Computed values

According to LDA, In5Sc3N8 (Cmm2, No. 35) (remark: doubtful: it includes the strain energy of another functional's geometry) has an energy of formation of -1.0 eV/atom.